Simulation summary

formula	space group	system	functional	remark	result
orthorhombic Ta3N5 (tantalum nitride)	Cmcm	Co replacing Ta, on the 4c site with 6 N neighbours at a mean 2.08 Å	DD-RSH-CAM	this charge state isn't settled	shortest Co–N bond length, q = -3 2.04 Å; distance of the Co atom from the lattice site, charge -3 0.09 Å
clean MgO(100)	-	reaction Mg* + 2 HCl(g) + 2 PEt3(g) → Mg vacancy holding 2 H + MgCl2(PEt3)2(g) at a top Mg atom (originally bonded to 5 O), 1.41 nm² cell	HSE06-D3(BJ)//r²SCAN+rVV10	not checked against measurements	overall reaction energy per removed atom -1.22 eV
amorphous AlF3	-	ligand transfer F* + B(CH3)3 → CH3* + BF(CH3)2, which hands CH3 to a top Al atom (originally bonded to 5 F), 1.39 nm² cell	transition-state theory on r²SCAN+rVV10	this method missed its lab check on barriers; a higher saddle may lie on the way; one site of one small amorphous model	log10 of the rate per vacant site in s⁻¹ for barrier crossing from the gas phase, 1 Torr and 150 °C -5.5; log10 of the rate per vacant site in s⁻¹ for barrier crossing from the gas phase, 1 Torr and 250 °C -4.4; log10 of the rate per vacant site in s⁻¹ for barrier crossing from the gas phase, 1 Torr and 350 °C -3.7; base-10 logarithm of the forward rate constant in s⁻¹ at 150 °C, with the adsorbed state as the initial state -0.1; base-10 logarithm of the forward rate constant in s⁻¹ at 250 °C, with the adsorbed state as the initial state 2.2; base-10 logarithm of the forward rate constant in s⁻¹ at 350 °C, with the adsorbed state as the initial state 3.8
hexagonal TiB2 (titanium boride)	P6/mmm	Cl interstitial migration, in the fastest direction, within the (001) plane, under 1 bar each of HCl and H2, as if the solution stayed dilute and no compound formed	PBEsol + harmonic transition-state theory on rescaled r²SCAN geometries and vibrations	not checked against measurements; one hop wasn't confirmed by a DFT saddle, so a barrier may be higher	log₁₀[Φ/(atoms m⁻¹ s⁻¹)] at 100 °C -165.5; log₁₀[Φ/(atoms m⁻¹ s⁻¹)] at 400 °C -84.2; log₁₀[Φ/(atoms m⁻¹ s⁻¹)] at 800 °C -46.4
clean AlN(10-10)	-	F atom (bonded to C; F-C 1.30 Å; one of 2 alike) of intact adsorbed hexafluorobutadiene, coverage 1.08 per nm²	PBEsol ΔSCF on r²SCAN+rVV10 geometries	not checked against measurements; at best metastable, as a reacted form is lower	F 1s core-electron binding-energy shift relative to molecular C4F6 in the gas phase, F bound to C at 1.31 Å -1.26 eV
the reaction Al(C2H5)2Cl* → Al(C2H5)2* + Cl* on Al-terminated Ni2Al3(10-11)	-	-	rev-vdW-DF2	this method missed its lab check	E_a from the adsorbed reactant 0.24 eV; transition-state energy relative to the gas-phase reactant -1.60 eV
amorphous Ta2O5 surface with an OH density of 4.7 nm⁻²	-	reaction O-H* + O-TaCl4* → (O)2TaCl3* + HCl (later ligand exchange; following O-H* + TaCl5 → O-TaCl4* + HCl; the grafted Ta is bonded to one O of the surface; one surface proton has also moved), 1.27 nm² cell	transition-state theory on HSE06-D3(BJ)//r²SCAN+rVV10	r2SCAN+rVV10 missed its lab check on barriers; may be largely strain; one patch of a glass that a learned potential made	base-10 logarithm of the barrier-crossing rate constant in s⁻¹ at 100 °C 2.4; base-10 logarithm of the barrier-crossing rate constant in s⁻¹ at 200 °C 4.5; base-10 logarithm of the barrier-crossing rate constant in s⁻¹ at 300 °C 5.9; base-10 logarithm of the barrier-crossing rate constant in s⁻¹ at 400 °C 6.8
gallium interstitial in amorphous Ti38B25N37	-	relaxed from the largest voids, mean over sites	DFT (r2SCAN)	a learned potential made the glass	Q_B(Ga) at the TS of the lowest-E_a hop 0.24 e; volume assigned to gallium by Bader partitioning at the transition state of the lowest-activation-energy hop 16.0 Å^3; magnetic moment of Ga at the saddle point of the lowest-barrier hop 0 μB; first-neighbor distance of Ga at the saddle of the hop with the lowest activation energy 2.03 Å